crystal; space group; system; functional; remark; electron effective mass m* [m₀]
Mg6SSe5; P31m; -; PBEsol+D3(BJ); -; 0.20
ScAcTeO6; P312; -; r2SCAN+rVV10; -; 0.52
USb2O6; C2/m; -; rVV10; doubtful: the result may have an error that comes from the set-up or the analysis; 9.16
PbGeSn2Se3Te; Amm2; -; rVV10; doubtful; 0.23
YSeF; P4/nmm; -; r2SCAN+D3(BJ)-ATM; -; 0.40
TaNaOCl4; C2/m; -; r2SCAN+rVV10; -; 1.17
RhTeCl; C2/m; atomically thin sheet, 3-layer stack; r2SCAN+D3(BJ); doubtful; 0.64
yttrium silver lead sulfide YAgPb2S4; P2/m; -; DFT (PBEsol); doubtful; 0.33